DFT results

N_O defect near the interface between amorphous Al₂O₃ and the amorphous InGa₃Zn₂O₈ beneath it, z = 2.5 Å into a-InGa₃Zn₂O₈ (z = 0 at interface 1), bonding neighbors: 2 Ga, 2 Zn
functional: HSE06
remark: one site in one model; a metastable level; the glass itself may hold the carrier; includes a wider rearrangement of the stack; this method missed its lab check
transition level above valence band of amorphous InGa3Zn2O8 (+1/0): 2.01 eV
transition level below conduction band of amorphous InGa3Zn2O8 (+1/0): 0.85 eV
transition level above valence band of amorphous Al2O3 (+1/0): 1.76 eV
transition level below conduction band of amorphous Al2O3 (+1/0): 3.68 eV